Calculated properties

LuWO4 [P2/c]
functional: HSE06
volume per atom: 11.8 Å³ per atom

VSCl [C2/m]
functional: r2SCAN
bulk modulus B: 24 GPa

FeTaSe3 [P21/m]
functional: r²SCAN+rVV10
density: 7.19 g/cm³
formation energy with respect to competing phases: 11 meV atom⁻¹
cohesive energy of the solid: 4.98 eV per atom
D(E_F): 0.10 per eV per atom

HfMoN [P4/nmm]
functional: r2SCAN
resistivity ρ at 300 K: 15.6 micro-ohm cm

LiCaSb [Pnma]
functional: r²SCANh
net magnetic moment μ: 0.00 μB per atom

PbSnS2 [P21/m]
functional: r²SCAN+rVV10
bulk modulus B: 35 GPa

SrLa5In6 [Immm]
functional: r²SCAN with the coupling to phonons
Sommerfeld constant from r2SCAN with any spin-orbit coupling correction included: 22.67 mJ/(mol K²)

W2AlB2 [P4/mbm]
functional: the Boltzmann equation for a metal (r²SCAN, scaled by Ziman's formula, with PBEsol's spin-orbit correction)
phonon-limited resistivity at 77 K from the Ziman formula (r2SCAN, including any spin-orbit correction): 1.59 micro-ohm cm

AcAs [Fm-3m]
functional: r2SCAN
lattice thermal conductivity along the a axis at 300 K from the Boltzmann transport equation with r2SCAN: 10.07 W/mK
κ_lat,b (300 K, BTE, r2SCAN): 10.07 W/mK
lattice thermal conductivity κ_L in the c direction at 300 K from the phonon BTE with the r2SCAN functional: 10.07 W/mK
Λ at κ_cum/κ_L = 0.5 (r2SCAN phonon BTE, 300 K): 48.2 nm
Tr(κ_L)/3 of the isotopically pure material at 300 K (BTE, r2SCAN functional): 10.07 W/mK
four-phonon contribution to the total scattering rate of heat-carrying phonons at 300 K (BTE, r2SCAN): 12.0 %

Cd2PI [I-42d]
functional: r2SCAN
bulk modulus B: 35 GPa

Sc4NiAu3 [P4/mmm], (214) surface plane, spin polarisation off
functional: r2SCAN
γ_surf: 1.33 J m⁻²

BaIrO4 [P-1]
functional: Boltzmann equation in r²SCAN
remark: without scattering by spins
κ_L,max/κ_L,min at 300 K (r2SCAN, BTE): 3.63
lattice contribution to the thermal conductivity along the least conducting axis at 300 K, calculated by solving the BTE with the r²SCAN functional: 1.12 W/mK
avg. lattice thermal conductivity (LTC) at 300 K with the r2SCAN meta-GGA: 2.17 W/mK

CrTi2O5 [P-1], temperature: 600, mass of: Ti, mass: 125.0
functional: Boltzmann equation in r²SCAN+U, with Ti's mass set to 125
mean phonon Γ/ω at 600 K (r2SCAN+U BTE, atomic mass of one species altered): 2.96 %
fraction of κ_L due to wave-like tunneling at 600 K from the r2SCAN+U Boltzmann transport equation with one element's atomic mass altered: 10.27 %
4ph share of the total scattering rate of heat-carrying phonons at 600 K (r2SCAN+U phonon BTE, mass substitution on one element): 7.1 %
Λ_50 at 600 K (phonon BTE, r2SCAN+U, mass of one element changed): 32.7 nm

KCaBiCl6 [P21]
functional: HSE06
computed bandgap: 4.99 eV

AgGaTeS [Cc]
functional: r2SCAN
lattice thermal conductivity along the a axis at 300 K from the Boltzmann transport equation with r2SCAN: 0.99 W/mK
κ_lat,b (300 K, BTE, r2SCAN): 0.95 W/mK
lattice thermal conductivity κ_L in the c direction at 300 K from the phonon BTE with the r2SCAN functional: 1.21 W/mK
Λ at κ_cum/κ_L = 0.5 (r2SCAN phonon BTE, 300 K): 35.1 nm
Tr(κ_L)/3 of the isotopically pure material at 300 K (BTE, r2SCAN functional): 1.02 W/mK
four-phonon contribution to the total scattering rate of heat-carrying phonons at 300 K (BTE, r2SCAN): 21.0 %

A-site-ordered perovskite AgCu3V4O12
functional: r²SCAN+U
maximum local magnetic moment: 0.70 μ_B
saturation magnetic polarisation J_s: 0.00 T
spin polarization ratio at the Fermi energy (absolute value): 100 %